DFT results

Within rev-vdW-DF2, CH₂OH on C₆H₆/Mo(321) at a precoverage of 1.2 C₆H₆/nm² (A = 1.67 nm²) (remark: this method missed its lab check on clean surfaces) is found to have a formation energy referenced to gas-phase CH₄, H₂O and H₂ of 0.37 eV.

Within r2SCAN+rVV10//rev-vdW-DF2, cyclo[CCCCHCH] adsorbed on Ru(101̄5) precovered with 8.9 O per nm² (A = 1.35 nm²) (remark: the same calculation in rev-vdW-DF2 missed its lab check on clean surfaces; the layer rearranges into a higher form than its reference, and a lower one may exist; the search may have missed a lower arrangement of the layer) is found to have an energy of formation from CH₄(g) and H₂(g) of 7.63 eV and an adsorption energy difference from the bare surface (positive if weaker) of 1.60 eV.

O substituting for C close to the interface of SiO₂ with the polar 4H-SiC surfaces (0.5 Å into the 4H-SiC from interface 1, the Si face, (0001), of 4H-SiC against SiO2, at a site bonded to 4 Si, Fermi level at the VBM of 4H-SiC, against O2 molecules and graphite) was studied in r2SCAN (remark: one site in one model; its depth differs with its charge; not checked against measurements), where its E^f (q = +1) equals -2.27 eV.

Within HISS, an O₂ molecule at an interstitial site in amorphous InGaZnO with an In:Ga:Zn ratio of 4:2:3 (at a site beside a void where it rests at charge 0 as a triplet O2 molecule, with O bonded to Zn at 2.32 Å, Zn at 2.37 Å, and O bonded to Zn at 2.23 Å, Fermi level at the conduction band minimum, against O2 gas) (remark: a learned potential made the glass; not checked against measurements, and a related check on crystals missed; without dispersion; one site in one model) is found to have a defect formation energy E^f[X^q] for q = -2 of -0.44 eV.

Within RPBE//rev-vdW-DF2, CCH2CHCC adsorbed on Ir(100) (remark: the same calculation in rev-vdW-DF2 missed its lab check) is found to have an energy of formation from CH₄(g) and H₂(g) of 6.12 eV.

Within rev-vdW-DF2, Al(CH2CHCH2)I adsorbed on Al-terminated NiAl(100) (remark: this method missed its lab check) is found to have a formation energy relative to Al(s), CH₄(g), HI(g) and H₂(g) of -0.25 eV.

Within rev-vdW-DF2, NH adsorbed on Al/Ru-terminated RuAl(110) (remark: this method missed its lab check) is found to have an energy of formation from NH₃(g) and H₂(g) of -0.56 eV.

Within r2SCAN, interstitial H near the interface of SiO₂ with Al₀.₂₅Ga₀.₇₅N of either polarity (2.4 Å into the amorphous SiO2 from interface 1, the metal face, (0001), of Al0.25Ga0.75N against SiO2, bonded to 1 O at charge +1, bonded to 1 Al + 1 Si at charge -1, Fermi level at the VBM of Al0.25Ga0.75N, against H2 molecules) (remark: one site in one model; the H stays a proton, with its electrons on the stack's own atoms; not checked against measurements) is found to have an E^f (q = 0) of 1.26 eV.

Within r2SCAN, interstitial H near the Ge(110)/GeO₂ interface (1.8 Å into the amorphous GeO2 from interface 2, bonded to 1 O at charge +1, bonded to 1 O at charge -1, Fermi level at the VBM of Ge, against H2 molecules) (remark: one site in one model; the H stays a proton, with its electrons on the stack's own atoms; not checked against measurements) is found to have an E^f (q = 0) of 0.76 eV and an E^f (q = -1) of 1.09 eV.

CH₃NCH on the Al/Cu-terminated (101) facet of the θ phase of CuAl₂ was studied in r2SCAN+rVV10//rev-vdW-DF2 (remark: the same calculation in rev-vdW-DF2 missed its lab check), where its formation energy referenced to gas-phase CH₄, NH₃ and H₂ equals 2.27 eV.

Within HISS, interstitial O near the interface of amorphous Al2O3 on amorphous SiO2 (3.4 Å into the amorphous Al2O3 from interface 1, bonded to 1 O + 1 Si at charge +1, bonded to 2 Si at charge -2, Fermi level at the VBM of amorphous Al2O3, against O2 molecules) (remark: one site in one model; includes a wider rearrangement of the stack; the defect moves or rebonds away from this site; not converged with the cell's size; an unsure charge correction; not checked against measurements) is found to have an E^f (q = -2) of 5.31 eV.

In-on-Al substitutional defect near the amorphous Al₂O₃/amorphous InGa₃Zn₂O₈ heterointerface (2.3 Å into the amorphous Al2O3 from interface 2, at a site bonded to 4 O, Fermi level at the VBM of amorphous InGa3Zn2O8, against tetragonal In and fcc Al) was studied in r2SCAN (remark: one site in one model; not checked against measurements), where its E^f (q = +2) equals 3.53 eV, its E^f (q = +1) equals 3.87 eV and its E^f (q = 0) equals 4.19 eV.

MoCp2 adsorbed on Si-terminated Mo5Si3(110) was studied in RPBE//rev-vdW-DF2 (remark: the same calculation in rev-vdW-DF2 missed its lab check), where its formation energy (reference species: Mo(s), CH₄(g), H₂(g)) equals 12.75 eV.

atomic H adsorbed on Ru/Si-terminated CsCl-type RuSi(110) precovered with 3.1 PF3 per nm² (A = 0.97 nm²) was studied in rev-vdW-DF2 (remark: this method missed its lab check on clean surfaces), where its formation energy with H₂(g) as the reference state equals -0.23 eV and its adsorption energy difference from the bare surface (positive if weaker) equals -0.01 eV.

a Ga vacancy near the Al₂O₃/As-terminated In₀.₅Ga₀.₅As(001) interface (5.4 Å into the In0.5Ga0.5As from interface 1, the upper As-terminated (001) face of In0.5Ga0.5As against Al2O3, at a site bonded to 4 As, Fermi level at the VBM of In0.5Ga0.5As, against α-Ga) was studied in HISS (remark: one site in one model; not converged with the cell's size; a hybrid's energy for a metal is a doubtful reference; not checked against measurements), where its E^f (q = -1) equals 4.14 eV.

CH₂CH₂I on PF₃/Rh(111) at a precoverage of 3.0 PF₃/nm² (A = 1.01 nm²) was studied in rev-vdW-DF2 (remark: this method missed its lab check on clean surfaces; an adsorbed state may be short-lived), where its formation energy referenced to gas-phase CH₄, HI and H₂ equals 0.67 eV.

interstitial H defect near the a-SiO₂/β-Ga₂O₃ interface with (010) orientation (5.3 Å into the β-Ga2O3 from interface 2, bonded to 1 O at charge +1, bonded to 1 O at charge -1, Fermi level at the VBM of β-Ga2O3, against H2 molecules) was studied in HSE06 (remark: one site in one model; the H stays a proton, with its electrons on the stack's own atoms; not checked against measurements), where its E^f (q = -1) equals 5.36 eV.

Within rev-vdW-DF2, CHCC on Al/Ir-terminated IrAl(110) with 15.6 preadsorbed Al atoms/nm² (A = 1.02 nm²) (remark: this method missed its lab check on clean surfaces; the surface itself rearranges) is found to have an energy of formation from CH₄(g) and H₂(g) of 4.94 eV and an adsorption energy difference from the bare surface (positive if weaker) of -0.26 eV.

Within HSE06, In on Hf's site near the interface of amorphous HfO2 on amorphous InGa3Zn2O8 (5.7 Å into the amorphous HfO2 from interface 2, at a site bonded to 7 O, Fermi level at the VBM of amorphous InGa3Zn2O8, against tetragonal In and hcp Hf) (remark: one site in one model; a hybrid's energy for a metal is a doubtful reference; not checked against measurements) is found to have an E^f (q = 0) of 8.23 eV.

Cl_i defect in amorphous In-Ga oxide, cation ratio In:Ga = 1:5 (averaged over sites, E_F = CBM, ½Cl₂ reference) was studied in DD-PBE0 (remark: a learned potential made the glass; not checked against measurements), where its defect formation energy E^f[X^q] for q = -1 equals -1.43 eV.

Within HSE06, interstitial fluorine in low-density amorphous InGaZnO₄ (4.75 g/cm³) (site where it relaxes to a fluoride ion in charge state -1, F coordinated to two In atoms at 2.10 and 2.23 Å, E_F at the CBM, relative to ½F₂) (remark: a learned potential made the glass; not checked against measurements; one site in one model; includes a lasting rearrangement of the glass) is found to have a defect formation energy E^f[X^q] for q = -1 of -3.87 eV.

interstitial H near the interface of Si₃N₄ with Al₀.₂₅Ga₀.₇₅N of either polarity (5.7 Å into the amorphous Si3N4 from interface 2, the N face, (000-1), of Al0.25Ga0.75N against Si3N4, bonded to 1 N at charge +1, bonded to 1 Si at charge -1, Fermi level at the VBM of Al0.25Ga0.75N, against H2 molecules) was studied in HISS (remark: one site in one model; not checked against measurements), where its E^f (q = +1) equals -2.75 eV.

Within optB88-vdW//rev-vdW-DF2, the CH₃C(CH)NH₂ adsorbate on the Co/Si-terminated CoSi₂(110) facet (remark: the same calculation in rev-vdW-DF2 missed its lab check) is found to have a formation energy referenced to gas-phase CH₄, NH₃ and H₂ of 2.00 eV.

Within r2SCAN, interstitial H near the interface of amorphous HfO2 on amorphous SiO2 (4.0 Å into the amorphous HfO2 from interface 1, bonded to 1 O at charge +2, bonded to 3 Hf at charge -1, Fermi level at the VBM of amorphous HfO2, against H2 molecules) (remark: one site in one model; not checked against measurements) is found to have an E^f (q = +1) of -2.32 eV.